Compound, System, Method, Remark, Effective co-ordination number of boron, Largest deviation of B from its ideal lattice site [Å], Average Li bond length [Å], Smallest nearest-neighbor distance around Li [Å], Effective co-ordination number of lithium, Largest deviation of Li from its ideal lattice site [Å]
rock-salt MgO with 1 B and 1 Li on Mg sites in a 16-formula-unit supercell, "space group Cm, lowest-energy configuration sampled, fully relaxed at zero pressure", r2SCAN+rVV10, not checked against measurements, 3, 1.02, 2.063, 1.946, 5.2, 0.25